Calculated properties

At the r²SCAN+rVV10 level, Br$_{5}$CaIn$_{2}$Tl (space group Cmc2$_{1}$) shows a theoretical direct gap E$_{g}$^dir of 2.28 eV and a theoretical band gap with SOC of 1.99 eV.
According to HSE06, Cu$_{2}$Na$_{2}$Te$_{4}$U (space group C2/m) has a theoretical direct gap E$_{g}$^dir of 1.05 eV.
At the r2SCAN level, Cd$_{2}$K$_{3}$Pb$_{2}$Rb (space group Pm) shows a theoretical direct gap E$_{g}$^dir of 0.42 eV and a theoretical band gap with SOC of 0.26 eV.
According to HSE06, Cl$_{8}$Cu$_{2}$NaRb$_{3}$ (space group C2/m) has a theoretical direct gap E$_{g}$^dir of 2.33 eV.
At the r2SCAN level, LiSr2La2RuO8 (space group Imm2) shows a theoretical direct gap E$_{g}$^dir of 1.17 eV.
At the HSE06 level, scandium orthoaluminate perovskite shows a theoretical direct gap E$_{g}$^dir of 6.74 eV and a theoretical band gap with SOC of 6.57 eV.
According to r2SCAN, Cr$_{3}$CsS$_{3}$ (space group P6$_{3}$/m) has a theoretical direct gap E$_{g}$^dir of 1.02 eV.
At the r2SCAN level, FrAlF$_{4}$·2H$_{2}$O (space group C2/c) shows a theoretical direct gap E$_{g}$^dir of 7.03 eV, a theoretical band gap with SOC of 6.92 eV and a theoretical E$_{g}$^dir (with SOC) of 7.02 eV.
According to HSE06, Na3AsBr6 (space group P21/c) has a theoretical direct gap E$_{g}$^dir of 3.85 eV and a theoretical band gap with SOC of 3.66 eV.
According to HSE06, C20H16N2O2 (space group P-1) has a theoretical direct gap E$_{g}$^dir of 3.20 eV and a theoretical band gap with SOC of 2.99 eV.
According to HSE06, CuO$_{16}$S$_{2}$Sb$_{6}$ (space group P$\bar{1}$) has a theoretical direct gap E$_{g}$^dir of 2.94 eV and a theoretical band gap with SOC of 2.90 eV.
At the r2SCAN level, EuF$_{6}$Rb$_{3}$ (space group R$\bar{3}$m) shows a theoretical direct gap E$_{g}$^dir of 1.01 eV.